Simulation summary

Within r2SCAN+rVV10, a Cl atom (in Cl3Si; bonded to Si; one of 2 alike) of reacted SiCl4 (split into Cl3Si (on Hf and O) and Cl (on Hf)) on monoclinic HfO2 with a fluorinated (001) face carrying bridging fluorine at an areal density of 7.6 nm⁻² (areal coverage of 0.95 per square nanometer) (remark: one of several forms of this termination; the surface is metastable, as it has a lower form; other products may be lower) is found to have a bond length Cl-Si of 2.01 Å and a height above the adsorbate-free surface's top heavy atom of 2.6 Å. Within r2SCAN+rVV10, a Cl atom (bonded to Si, and to Cu of the surface; one of 2 alike) of intact adsorbed SiCl3 on pristine Cu(111) (areal coverage of 1.14 per square nanometer) is found to have a bond length Cl-Si of 2.12 Å, a bond length Cl-Cu (to the surface) of 2.72 Å and a height above the adsorbate-free surface's top heavy atom of 2.7 Å. A Cl atom (in Cl3Si; bonded to Si; one of 2 alike) of reacted SiCl4 (split into Cl3Si (on S and Zn) and Cl (on Zn)) on bare zinc-blende ZnS(110) (areal coverage of 0.82 per square nanometer) was studied in r2SCAN+rVV10 (remark: other products may be lower), where its bond length Cl-Si equals 2.03 Å and its height above the adsorbate-free surface's top heavy atom equals 4.5 Å. Within r2SCAN+rVV10, a Cl atom (in Cl3Si; bonded to Si) of the adsorbed product of the step SiCl3* → SiCl2* + Cl* (earlier: Si2Cl6 dissociates at its bond to SiCl3; SiCl3 = trichlorosilyl) on bare alpha-Al2O3 (0001) (areal coverage of 0.73 per square nanometer) (remark: the product may have lower forms) is found to have a bond length Cl-Si of 2.09 Å and a height above the adsorbate-free surface's top heavy atom of 4.8 Å.